First-principles data

Calculations on Sc substituting for Si neighboring B substituting for Si (ScSi–BSi) in 4H-SiC (4H polytype, charge 0, on the Si site with 4 C at 1.88 to 1.89 Å, atom: B with 4 C at 1.61 to 1.84 Å, part of the defect) with PBEsol ΔSCF on r2SCAN geometries (remark: such values missed their lab check, which had only other elements) yield a B 1s core-level binding energy shift relative to substitutional B on the Si site in charge state -1 of 0.69 eV.
With r2SCAN meta-GGA, we obtain for a single interstitial Ge atom in a-Zr$_2$Al$_2$O$_7$ (in the +1 charge state, mean over the most stable site of each cell) (remark: a learned potential made the glass; charge or spin leaves the guest in some cells) a q$_{Bader}$(Ge) of 1.11 e and a total spin magnetic moment of 1 Bohr magnetons.
Calculations on an O atom (bonded to 2 Ga and 1 Zn; 3.15 Å from the defect) at an O vacancy holding one H (charge +1; as H on metal; the missing O was bonded to 2 Ga and 1 Zn; nearest metals Ga at 1.7 Å, Zn at 1.8 Å, Ga at 3.0 Å, Zn at 3.3 Å and Ga at 3.5 Å) in amorphous Ga-Zn mixed oxide with a molar Ga-to-Zn ratio of 2:1 with r2SCAN meta-GGA (remark: not checked against measurements; a learned potential made the glass; without the cell's charged background, about 0.2 eV higher per unit of positive charge; with the core hole its sign may differ) yield an O 1s BE shift (initial state only) vs. mean O BE of the defect-free film of -0.17 eV and an initial-state oxygen 1s core-electron binding energy minus that of the same atom without the defect of 0.08 eV.
Calculations on a single interstitial Mo atom in a-CaMgSi$_2$O$_6$ (in the +2 charge state, mean over the most stable site of each cell) with r2SCAN meta-GGA (remark: this method missed its lab check; a learned potential made the glass) yield a shortest Mo–X distance (X = any atom) of 1.97 Å.